r²SCAN molecular dynamics run on uncovered Pt(111) substrate, one impact of a neutral 6.8 eV Xe atom, incident at 30° from the normal, on a line that passes 1.73 Å from Pt at the top and 1.21 Å from Pt at the top, slab at 0 K, at the moment of the greatest force on the projectile (remark: one trajectory, not a mean) finished: force felt by the impacting particle = 11.3 eV/Å, projectile distance to the closest platinum atom = 2.22 angstrom, depth of the projectile relative to the highest host atom (positive below, negative above) = -1.64 angstrom, instantaneous projectile kinetic energy = 1.80 eV
r²SCAN molecular dynamics run on Si(100)-2×1 fully covered by F-Si-Si-F dimers, one impact of a neutral 35 eV Ar atom, incident along the normal, aimed at a point 0.1 Å from the highest Si atom, on a line that passes 0.59 Å from F 1.5 Å above the top and 0.10 Å from Si at the top, slab at 0 K, at the moment of the greatest force on the projectile (remark: one trajectory, not a mean) finished: force felt by the impacting particle = 33.4 eV/Å, projectile distance to the closest fluorine atom = 1.49 angstrom, depth of the projectile relative to the highest host atom (positive below, negative above) = -2.50 angstrom, instantaneous projectile kinetic energy = 16.35 eV
r²SCAN molecular dynamics run on bare W(100), one impact of a neutral 8 eV He atom, incident along the normal, on a line that passes 0.70 Å from W at the top and 1.64 Å from W 1.5 Å below the top, slab at 0 K, at the moment of the greatest force on the projectile (remark: one trajectory, not a mean) finished: force felt by the impacting particle = 27.2 eV/Å, projectile distance to the closest tungsten atom = 1.29 angstrom, depth of the projectile relative to the highest host atom (positive below, negative above) = -1.04 angstrom, instantaneous projectile kinetic energy = 2.07 eV